First-principles data

NiCl2(10-14) with an extra NiCl2 formula unit, added Ni atom (originally bonded to 4 Cl) carrying 2 I (the surface has 2 Cl fewer), cell area 1.44 nm² by r2SCAN+rVV10 (remark: a lower magnetic state may exist) => net Bader charge on the Ni atom 0.83 e, total Bader charge of the ligands -0.61 e, Δz(Ni), outward positive 0.37 angstrom, shortest Ni-surface bond distance, d_min 2.20 angstrom, remaining back-bond count of the Ni atom to the surface 2